Crystal & Theory & Remark & Closest Cu separation at the energetically most favourable adsorption site [angstrom] & Height above the topmost atom of the clean surface at the most stable adsorption site [angstrom] & Bader charge at the lowest-energy site [e] & Magnitude of the adatom's Hirshfeld magnetic moment (spin only) at the lowest-energy site [Bohr magnetons] \\
\hline
single V atom adsorbed on Cu(110) & r²SCAN+rVV10 & the adatom is metastable, as it's lower once it enters or rearranges the surface & 2.51 & 1.31 & 0.77 & 3.04 \\